Relaxed structures from a DFT study of these cases:
- an O vacancy with added 2 F near the interface of amorphous ZrO2 on amorphous Al2O3
- an O vacancy near the interface of amorphous ZrO2 on amorphous Al2O3

They can include metastable forms and reference structures, such as a clean host or a free molecule. Learned potentials proposed many of the starting structures, and made any amorphous part.

A periodic cell (Al52F2O157Zr40), relaxed in r2SCAN:
251
Lattice="11 0 0 0 11 0 0 0 23.5601" pbc="T T T"
O 0.683 4.512 0.135
Al 3.252 7.138 0.098
Zr 10.998 6.563 0.156
Zr 4.613 2.257 0.415
Zr 1.096 9.469 0.377
O 9.586 3.102 0.525
O 7.037 7.261 0.505
O 2.301 0.151 0.57
O 3.699 5.415 0.559
Zr 8.113 1.781 0.816
O 10.072 8.284 1.048
Zr 4.468 9.985 1.048
Zr 8.015 8.918 1.09
O 1.636 7.552 1.285
O 4.359 7.781 1.417
O 8.588 10.924 1.393
O 7.43 5 1.581
O 0.833 1.936 1.662
O 6.291 9.823 1.789
Zr 5.353 5.798 1.856
O 4.324 1.075 1.982
O 5.003 3.668 1.977
Zr 10.994 3.801 2.146
O 10.213 5.862 2.108
O 0.755 9.811 2.388
O 6.95 1.604 2.565
O 3.328 9.871 2.723
Zr 2.086 0.6 2.762
O 1.627 4.322 3.029
Zr 10.654 8.046 3.043
O 8.491 8.944 3.126
Zr 2.976 7.932 3.269
Zr 8.29 5.343 3.391
O 3.943 6.152 3.367
O 6.641 6.706 3.365
Zr 7.396 10.784 3.484
Zr 5.19 2.384 3.57
O 9.494 3.599 3.565
O 1.256 7.041 3.923
O 3.322 1.575 4.122
O 9.089 0.722 4.165
O 6.941 3.9 4.191
O 9.405 6.961 4.375
O 0.994 0.733 4.461
O 6.04 9.546 4.48
Zr 2.657 4.991 4.57
O 4.404 3.921 4.657
Zr 7.469 7.944 4.869
Zr 8.373 2.486 4.998
O 10.921 8.957 4.953
O 6.513 1.397 5.091
O 3.422 8.38 5.186
Zr 10.414 10.827 5.507
O 1.814 3.377 5.591
O 7.564 5.954 5.638
O 8.468 9.679 5.632
Zr 5.838 4.77 5.929
Zr 2.361 1.397 5.974
Zr 10.926 7.138 6.036
O 10.068 1.937 6.248
O 10.234 5.165 6.246
O 1.629 5.905 6.163
Zr 4.779 9.428 6.189
O 4.168 0.404 6.309
O 4.197 5.927 6.438
O 7.764 3.443 6.691
O 6.522 8.291 6.67
O 1.31 10.854 6.77
O 4.924 3.275 7.129
Zr 0.788 4.103 7.178
Zr 5.767 1.414 7.427
Zr 8.545 5.235 7.482
O 1.109 8.059 7.456
O 7.794 0.801 7.604
O 9.393 7.329 7.602
Zr 7.827 9.687 7.577
O 9.937 10.448 7.578
Zr 2.9 6.904 7.666
O 1.694 2.343 7.905
O 6.489 5.35 7.899
O 3.768 8.748 8.008
O 5.842 10.352 7.955
Zr 9.563 1.603 8.222
O 10.087 3.704 8.369
Zr 0.767 9.851 8.436
O 1.645 5.364 8.545
O 4.03 1.037 8.91
Zr 5.179 4.292 8.962
O 6.156 2.408 9.181
O 4.08 6.049 9.381
O 0.056 0.763 9.489
O 8.701 5.559 9.501
O 8.392 9.251 9.491
Zr 4.338 10.12 9.597
Zr 2.223 1.726 9.821
O 2.198 10.43 9.796
Zr 9.478 7.428 9.891
O 3.421 3.528 10.013
O 8.974 2.182 10.079
O 0.058 8.731 10.05
O 5.758 8.533 10.181
O 2.309 7.402 10.28
Zr 9.748 4.041 10.541
Zr 2.181 5.287 10.499
O 0.915 3.643 10.631
O 5.875 0.05 10.74
O 5.949 4.287 10.818
Zr 5.387 2.009 11.015
O 10.767 6.072 11.041
Zr 4.394 7.314 11.015
Zr 7.288 9.624 11.194
Zr 10.192 0.822 11.433
O 3.605 1.25 11.444
O 3.644 9.137 11.481
O 8.392 7.728 11.554
Zr 1.538 8.96 11.586
O 1.26 1.393 11.802
O 8.306 0.226 11.921
O 8.583 4.593 12.101
O 10.186 2.692 12.225
Al 6.951 4.081 12.182
O 3.264 5.956 12.183
F 6.053 6.786 12.315
O 10.929 10.074 12.322
O 6.861 2.313 12.415
Al 0.882 3.127 12.387
Al 10.8 6.264 12.833
F 4.643 3.514 12.907
Al 2.717 1.173 12.978
O 1.156 7.452 13.031
Al 7.595 7.302 13.148
O 0.702 4.768 13.189
O 7.042 9.066 13.164
Al 8.076 1.394 13.428
O 2.081 10.428 13.435
O 2.162 2.849 13.596
O 9.177 6.38 13.746
O 6.773 4.78 13.794
Al 2.739 6.604 13.803
O 4.199 0.667 13.943
O 9.775 0.763 13.861
Al 0.273 10.677 14.069
Al 8.5 4.648 14.235
O 3.588 8.169 14.201
Al 5.168 4.341 14.347
O 8.618 2.876 14.43
Al 3.538 9.979 14.459
O 6.971 0.508 14.577
O 4.361 5.838 14.564
Al 6.862 9.713 14.789
Al 1.494 4.067 14.861
O 6.779 7.321 14.908
O 0.801 1.187 15.103
Al 5.412 1.213 15.083
Al 10.166 2.128 15.079
Al 4.944 7.412 15.192
O 1.951 5.812 15.258
O 5.31 2.953 15.406
O 5.193 9.628 15.439
O 10.772 9.638 15.41
O 10.773 3.867 15.479
O 8.186 9.207 15.844
O 8.388 5.241 16.019
O 2.945 10.713 15.984
Al 8.176 7.335 16.122
O 2.347 3.162 16.203
Al 2.118 1.294 16.261
O 9.949 7.098 16.434
O 9.603 1.226 16.501
Al 9.309 10.428 16.537
Al 10.198 5.201 16.653
Al 0.041 8.463 16.703
O 5.158 1 16.881
O 4.397 7.385 16.86
Al 2.207 6.225 17.006
Al 4.337 10.371 17.128
Al 5.488 2.826 17.226
O 5.791 4.716 17.295
O 1.629 7.924 17.332
O 7.275 2.839 17.543
Al 7.563 4.671 17.548
O 0.678 5.504 17.555
O 7.33 7.175 17.704
Al 8.511 1.66 17.776
O 10.319 9.706 17.825
O 7.991 10.988 17.825
O 2.416 1.502 17.968
Al 2.498 3.357 17.998
Al 5.623 7.718 18.045
O 9.574 4.362 18.142
O 3.13 5.205 18.129
O 5.576 9.497 18.168
O 3.031 10.083 18.421
O 4.289 3.134 18.65
Al 4.824 5.042 18.715
Al 2.153 8.666 18.864
Al 6.973 10.201 18.974
O 1.122 3.53 19.155
Al 0.117 5.038 19.238
O 7.625 5.13 19.299
O 9.137 2.041 19.353
O 5.304 6.662 19.409
Al 10.66 10.362 19.435
Al 2.626 0.493 19.495
Al 7.991 6.924 19.5
O 9.723 6.869 19.674
O 0.804 0.619 19.779
Al 8.793 3.83 19.784
O 7.626 8.784 19.753
O 0.686 8.985 19.819
O 1.099 6.23 20.178
O 3.027 7.915 20.171
O 6.665 0.422 20.276
Al 0.931 2.3 20.413
O 2.679 1.979 20.527
O 5.289 4.46 20.464
Al 3.917 3.199 20.571
Al 0.004 7.56 20.599
O 9.39 10.742 20.57
Al 8.23 1.281 20.728
O 10.224 4.234 20.759
O 3.707 10.627 20.792
O 7.78 3.037 21.04
Al 2.66 6.306 21.015
Al 5.676 6.09 21.213
O 7.259 6.915 21.249
O 2.939 4.523 21.353
Al 3.927 8.868 21.404
Al 5.239 0.282 21.455
Al 7.209 8.649 21.472
O 5.023 2.222 21.585
O 5.63 9.353 21.709
Al 6.33 3.464 21.842
O 4.282 6.959 21.963
O 0.388 2.404 22.117
O 0.039 8.085 22.299
Al 9.488 10.611 22.331
O 8.441 1.009 22.483
Al 10.301 3.854 22.563
O 6.303 5.058 22.63
O 8.367 9.282 22.621
O 1.912 6.359 22.666
O 9.37 5.509 22.944
Al 2.451 4.548 23.123
O 3.071 8.926 23.053
O 0.03 10.953 23.066
O 5.092 0.351 23.231
O 2.723 2.777 23.443
Al 1.239 1.53 23.489
O 6.561 2.689 23.488
Al 7.697 5.727 23.497

A periodic cell (Al52F2O157Zr40), relaxed in r2SCAN:
251
Lattice="11 0 0 0 11 0 0 0 23.5601" pbc="T T T"
O 0.7 4.502 0.131
Al 3.284 7.121 0.052
Zr 0.02 6.547 0.155
Zr 4.616 2.288 0.422
Zr 1.101 9.45 0.359
O 9.606 3.097 0.514
O 3.727 5.397 0.525
O 2.308 0.138 0.558
O 7.065 7.212 0.559
Zr 8.114 1.808 0.813
Zr 8.028 8.882 1.046
Zr 4.462 9.982 0.993
O 10.079 8.268 1.052
O 1.655 7.536 1.264
O 4.367 7.765 1.386
O 8.559 10.934 1.421
O 7.449 4.95 1.604
O 0.843 1.922 1.659
O 6.289 9.787 1.734
Zr 5.362 5.798 1.86
O 4.324 1.098 1.986
O 5.005 3.686 2
O 10.232 5.846 2.117
Zr 10.995 3.788 2.151
O 0.782 9.776 2.386
O 6.958 1.635 2.598
O 3.353 9.869 2.68
Zr 2.083 0.576 2.754
O 1.628 4.293 3.04
Zr 10.665 8.011 3.05
O 8.486 8.93 3.113
Zr 2.976 7.926 3.211
Zr 8.284 5.321 3.416
O 3.941 6.147 3.355
O 6.644 6.682 3.378
Zr 7.393 10.771 3.367
Zr 5.162 2.397 3.589
O 9.484 3.561 3.57
O 1.286 7.001 3.891
O 3.307 1.552 4.136
O 6.941 3.914 4.23
O 9.001 0.655 4.277
O 0.958 0.724 4.445
O 9.408 6.944 4.389
O 6.095 9.611 4.49
Zr 2.628 5.019 4.575
O 4.378 3.928 4.679
Zr 7.469 7.942 4.879
O 10.971 8.932 4.943
Zr 8.35 2.475 5.032
O 3.448 8.43 5.116
O 6.416 1.49 5.178
Zr 10.418 10.779 5.536
O 1.792 3.402 5.618
O 7.546 5.967 5.69
O 8.579 9.498 5.729
Zr 2.309 1.408 5.958
Zr 5.806 4.782 5.957
Zr 10.883 7.139 6.084
O 1.585 5.919 6.177
Zr 4.769 9.456 6.153
O 10.074 1.962 6.271
O 10.193 5.149 6.275
O 4.112 0.427 6.388
O 4.152 5.949 6.422
O 7.731 3.433 6.724
O 6.483 8.31 6.664
O 1.282 10.843 6.76
O 4.881 3.305 7.181
Zr 0.74 4.107 7.206
Zr 5.791 1.456 7.363
O 7.811 0.785 7.543
Zr 8.507 5.216 7.532
O 1.105 8.088 7.462
Zr 7.823 9.673 7.599
O 9.937 10.454 7.614
Zr 2.871 6.896 7.676
O 9.417 7.27 7.688
O 1.642 2.316 7.903
O 6.441 5.357 7.93
O 3.773 8.739 7.968
O 5.846 10.381 7.952
Zr 9.553 1.61 8.234
O 10.028 3.716 8.433
Zr 0.766 9.871 8.462
O 1.534 5.441 8.558
Zr 5.157 4.288 9.019
O 4.175 1.095 9.073
O 6.286 2.473 9.123
O 4.089 6.087 9.399
O 0.035 0.761 9.511
O 8.395 9.229 9.511
Zr 4.351 10.056 9.521
O 8.589 5.55 9.568
O 2.251 10.507 9.725
Zr 2.212 1.784 9.821
O 3.269 3.653 9.757
Zr 9.486 7.396 9.918
O 8.919 2.133 10.111
O 0.072 8.72 10.076
O 5.774 8.461 10.208
O 2.3 7.393 10.328
Zr 2.139 5.268 10.487
O 0.869 3.627 10.645
Zr 9.552 4.015 10.642
O 5.846 10.912 10.795
Zr 5.477 1.85 10.854
O 5.669 4.049 11.016
O 10.669 6.021 11.089
Zr 4.37 7.306 11.063
Zr 7.31 9.561 11.233
Zr 10.2 0.791 11.445
O 3.634 9.169 11.425
O 3.606 1.656 11.46
O 8.402 7.725 11.595
Zr 1.539 8.929 11.635
O 1.25 1.36 11.783
O 8.281 0.245 11.953
O 10.147 2.677 12.247
O 8.243 4.421 12.17
O 3.281 5.886 12.192
F 6.114 6.617 12.333
O 10.941 10.058 12.347
Al 0.849 3.118 12.385
Al 6.54 4.05 12.511
O 6.611 2.196 12.72
Al 2.718 1.195 12.933
Al 10.815 6.247 12.865
O 1.164 7.434 13.021
O 0.694 4.747 13.196
Al 7.604 7.268 13.181
O 7.016 9.039 13.196
Al 8.159 1.35 13.48
O 2.116 10.448 13.461
O 2.112 2.81 13.597
F 4.727 3.405 13.581
O 4.281 0.631 13.731
O 9.176 6.288 13.709
Al 2.844 6.551 13.819
O 9.841 0.739 13.886
O 3.629 8.182 14.083
Al 0.323 10.662 14.109
Al 5.549 1.735 14.224
O 6.73 4.644 14.159
Al 8.496 4.584 14.246
Al 3.656 10.025 14.422
O 8.679 2.823 14.457
O 6.948 0.556 14.579
O 4.425 5.866 14.651
Al 1.522 4.073 14.847
Al 6.857 9.799 14.798
O 6.83 7.257 14.914
Al 10.237 2.11 15.124
O 0.851 1.149 15.168
Al 5.316 4.461 15.225
O 1.983 5.814 15.231
Al 4.966 7.513 15.174
O 5.226 9.476 15.426
O 10.799 9.616 15.421
O 10.834 3.836 15.506
O 5.304 2.662 15.741
O 8.188 9.242 15.83
O 3.188 10.868 15.947
O 8.485 5.176 16.037
Al 8.19 7.379 16.125
Al 2.223 1.349 16.234
O 2.421 3.196 16.165
O 9.951 7.101 16.432
O 9.639 1.231 16.532
Al 9.308 10.433 16.584
Al 10.259 5.198 16.663
Al 0.049 8.454 16.718
O 4.252 7.323 16.814
O 5.813 4.879 17.031
Al 2.337 6.272 16.972
Al 4.329 10.311 17.236
O 1.628 7.924 17.338
Al 5.561 2.31 17.46
Al 7.564 4.683 17.494
O 0.771 5.513 17.522
O 7.274 2.861 17.648
O 7.303 7.17 17.661
O 8.018 0.011 17.834
O 5.392 0.629 17.795
Al 8.554 1.678 17.806
O 10.337 9.696 17.84
O 2.534 1.545 17.939
Al 2.562 3.386 17.959
Al 5.55 7.578 17.978
O 3.202 5.155 18.081
O 9.676 4.387 18.186
O 5.458 9.277 18.184
O 2.922 10.081 18.383
O 4.415 3.136 18.629
Al 4.907 4.947 18.63
Al 6.728 10.352 18.824
Al 2.111 8.655 18.88
O 1.199 3.522 19.138
Al 0.198 5.006 19.196
O 7.621 5.152 19.225
O 9.181 2.066 19.373
O 5.275 6.559 19.352
Al 7.955 7.029 19.441
Al 10.672 10.377 19.441
Al 2.666 0.507 19.457
O 7.54 8.921 19.649
O 0.837 0.64 19.721
O 9.666 6.986 19.685
Al 8.824 3.874 19.776
O 0.685 9.003 19.868
O 1.093 6.254 20.15
O 3.045 7.915 20.148
O 6.677 0.449 20.319
Al 0.967 2.297 20.395
O 2.721 1.981 20.508
O 5.337 4.431 20.465
Al 3.95 3.207 20.583
Al 10.98 7.57 20.607
O 9.433 10.78 20.595
Al 8.251 1.287 20.728
O 3.742 10.628 20.744
O 10.273 4.259 20.753
Al 2.671 6.309 20.982
O 7.828 3.066 21.051
Al 5.698 6.092 21.172
O 7.216 7.009 21.159
O 2.953 4.527 21.326
Al 7.201 8.755 21.359
Al 3.944 8.877 21.374
Al 5.248 0.306 21.461
O 5.037 2.24 21.616
Al 6.359 3.48 21.833
O 5.62 9.383 21.768
O 4.298 6.955 21.931
O 0.408 2.391 22.099
O 0.058 8.078 22.318
Al 9.49 10.624 22.339
O 8.44 1.02 22.503
Al 10.323 3.848 22.544
O 6.364 5.088 22.597
O 1.926 6.346 22.641
O 8.359 9.288 22.594
O 9.386 5.502 22.947
O 3.074 8.919 23.024
Al 2.461 4.543 23.098
O 0.023 10.952 23.096
O 5.089 0.39 23.238
O 2.726 2.774 23.43
Al 1.246 1.522 23.484
O 6.572 2.727 23.502
Al 7.729 5.685 23.538

A periodic cell (Al52F2O157Zr40, charge +2), relaxed in r2SCAN:
251
Lattice="11 0 0 0 11 0 0 0 23.5601" pbc="T T T"
O 0.658 4.482 0.073
Zr 10.991 6.509 0.182
Zr 1.082 9.435 0.313
Zr 4.57 2.268 0.445
O 2.293 0.111 0.489
O 9.549 3.079 0.492
O 3.819 5.34 0.5
O 6.912 7.166 0.569
Zr 8.04 1.793 0.791
O 9.845 8.112 1.049
Zr 7.913 8.839 1.037
Zr 4.39 9.987 1.008
O 4.288 7.72 1.438
O 8.451 10.904 1.402
O 1.347 7.591 1.457
O 0.773 1.852 1.582
O 7.43 4.933 1.56
O 6.185 9.742 1.793
Zr 5.389 5.763 1.9
O 4.255 1.048 1.988
O 4.97 3.66 2.075
Zr 10.927 3.684 2.074
O 10.184 5.705 2.098
O 0.59 9.891 2.276
O 6.884 1.619 2.587
Zr 2.019 0.572 2.703
O 3.2 9.809 2.671
O 1.683 4.212 2.77
Zr 10.662 8.068 2.956
O 8.442 8.947 3.126
Zr 8.373 5.312 3.31
Zr 2.954 7.872 3.276
Zr 7.369 10.762 3.337
O 3.939 6.112 3.391
O 6.699 6.633 3.43
O 9.484 3.499 3.543
Zr 5.149 2.358 3.635
O 1.238 6.965 3.958
O 3.297 1.538 4.125
O 7.01 3.962 4.245
O 8.942 0.66 4.262
Zr 2.605 4.809 4.347
O 9.421 6.94 4.334
O 0.913 0.757 4.363
O 6.117 9.597 4.544
O 4.414 3.928 4.775
Zr 7.542 7.914 4.891
O 10.966 8.949 4.859
Zr 8.363 2.482 5.056
O 6.411 1.569 5.243
O 3.449 8.422 5.181
O 1.676 3.315 5.456
Zr 10.413 10.791 5.455
O 8.569 9.473 5.81
Zr 2.295 1.365 5.933
O 7.615 6.053 5.882
Zr 0.075 7.146 5.946
Zr 5.968 4.714 5.973
O 1.851 5.791 6.053
Zr 4.801 9.55 6.107
O 10.076 1.982 6.226
O 10.349 5.181 6.199
O 4.131 0.443 6.43
O 4.689 6.238 6.538
O 1.243 10.812 6.617
O 7.781 3.568 6.745
O 6.488 8.28 6.736
Zr 0.852 4.088 7.135
O 5.012 3.36 7.258
O 1.312 8.136 7.288
Zr 2.967 6.854 7.438
Zr 5.852 1.44 7.508
Zr 8.752 5.259 7.524
O 9.995 10.51 7.527
O 7.867 0.858 7.586
O 9.728 7.297 7.675
Zr 7.998 9.738 7.735
O 1.784 2.355 7.812
O 5.948 10.353 7.948
O 4.076 8.574 7.989
Zr 9.656 1.614 8.219
O 6.591 5.467 8.23
O 10.179 3.721 8.365
Zr 5.85 7.333 8.44
Zr 0.765 9.86 8.402
O 1.508 5.596 8.48
O 4.369 1.14 9.133
Zr 5.163 4.217 9.124
O 4.092 6.102 9.093
O 2.4 10.717 9.07
O 6.405 2.509 9.248
O 7.601 8.226 9.158
O 0.192 0.824 9.437
O 8.835 5.579 9.55
Zr 4.282 10.072 9.613
O 3.278 3.672 9.659
Zr 2.317 1.743 9.764
Zr 9.694 7.411 9.912
O 9.091 10.125 9.895
O 8.997 2.171 10.039
O 0.519 8.58 10.079
Zr 2.176 5.249 10.325
F 5.387 8.274 10.264
O 0.96 3.622 10.639
Zr 9.684 3.968 10.643
O 5.923 10.745 10.751
Zr 5.675 1.758 10.998
O 5.553 4.011 11.117
O 10.819 6.015 11.11
O 2.595 7.097 11.188
Zr 7.594 9.656 11.175
Zr 10.203 0.67 11.324
O 3.261 9.715 11.271
O 3.737 1.711 11.45
O 8.67 7.829 11.578
O 1.352 1.277 11.693
O 8.215 0.438 11.985
Zr 1.587 8.916 11.958
O 8.333 4.342 12.12
O 3.086 6.046 12.12
O 10.239 2.57 12.18
F 6.576 6.351 12.223
Al 0.93 3.035 12.364
Al 6.614 4.524 12.353
O 10.911 10.039 12.393
Al 2.788 1.13 12.866
O 6.469 2.222 12.883
Al 10.855 6.157 12.906
Al 7.786 7.328 13.132
O 7.235 9.072 13.13
O 0.693 4.634 13.241
O 1.085 7.38 13.299
Al 8.172 1.402 13.523
O 2.228 2.762 13.566
O 2.071 10.461 13.568
O 4.304 0.576 13.728
O 9.196 6.222 13.679
Al 2.742 6.605 13.886
O 9.808 0.732 13.955
O 6.668 4.579 14.106
O 3.509 8.209 14.085
Al 0.283 10.71 14.166
Al 5.623 1.556 14.321
Al 8.456 4.568 14.251
O 8.702 2.845 14.475
O 4.418 5.849 14.487
Al 3.662 10.008 14.466
O 7.028 0.511 14.663
Al 6.931 9.736 14.749
O 6.865 7.249 14.82
Al 1.525 4.015 14.857
Al 4.973 7.543 15.053
O 0.84 1.189 15.189
Al 10.23 2.113 15.172
O 5.273 9.413 15.235
Al 5.373 4.596 15.295
O 2.007 5.743 15.289
O 10.789 9.643 15.465
O 5.205 2.759 15.575
O 10.841 3.824 15.563
O 8.201 9.194 15.848
O 8.435 5.194 16.005
O 3.208 10.867 15.983
Al 8.185 7.344 16.097
O 2.42 3.172 16.189
Al 2.207 1.343 16.255
O 9.95 7.079 16.393
O 9.636 1.225 16.572
Al 9.298 10.422 16.586
Al 10.231 5.193 16.651
O 4.328 7.283 16.709
Al 0.025 8.442 16.723
O 5.803 4.869 17.045
Al 2.253 6.246 17.006
Al 5.494 2.393 17.367
O 1.617 7.923 17.355
Al 4.236 10.405 17.363
Al 7.594 4.685 17.52
O 7.227 2.865 17.563
O 0.691 5.544 17.578
O 7.303 7.14 17.64
O 5.351 0.71 17.714
Al 8.489 1.668 17.783
O 7.979 10.996 17.813
Al 5.551 7.597 17.917
O 10.292 9.658 17.863
O 2.477 1.527 17.97
Al 2.511 3.381 17.98
O 3.148 5.181 18.114
O 5.414 9.31 18.144
O 9.552 4.399 18.155
O 2.848 10.087 18.453
O 4.356 3.153 18.585
Al 4.857 4.966 18.631
Al 6.72 10.332 18.81
Al 2.043 8.645 18.917
O 1.116 3.543 19.121
Al 0.106 5.04 19.23
O 7.547 5.136 19.265
O 5.268 6.589 19.313
O 9.1 2.057 19.358
Al 7.932 7.012 19.43
Al 10.607 10.366 19.45
Al 2.567 0.521 19.51
O 7.507 8.896 19.619
O 0.75 0.646 19.743
O 9.651 6.922 19.679
Al 8.746 3.846 19.783
O 0.62 8.994 19.906
O 2.982 7.905 20.182
O 6.616 0.429 20.297
O 1.028 6.23 20.252
Al 0.868 2.323 20.376
O 5.254 4.431 20.435
O 2.632 2.013 20.517
Al 3.878 3.217 20.594
Al 10.92 7.561 20.646
O 9.354 10.757 20.596
Al 8.188 1.265 20.717
O 10.206 4.224 20.733
O 3.664 10.648 20.788
Al 2.619 6.303 21.027
O 7.763 3.032 21.054
Al 5.707 6.079 21.107
O 7.212 7.016 21.159
Al 7.158 8.76 21.332
O 2.896 4.534 21.365
Al 3.903 8.894 21.362
Al 5.202 0.308 21.465
O 4.971 2.234 21.614
O 5.577 9.387 21.73
Al 6.297 3.462 21.821
O 4.323 6.941 21.892
O 0.336 2.373 22.085
Al 9.424 10.605 22.343
O 0.039 8.065 22.361
O 8.37 0.999 22.5
Al 10.27 3.84 22.521
O 6.357 5.075 22.525
O 8.287 9.271 22.601
O 1.975 6.382 22.762
O 9.347 5.497 22.929
Al 2.447 4.531 23.137
O 3.09 8.867 23.053
O 10.984 10.915 23.055
O 5.082 0.378 23.254
Al 1.211 1.485 23.418
O 2.689 2.755 23.442
O 6.505 2.739 23.509
Al 7.681 5.695 23.484
Al 3.483 7.063 23.522
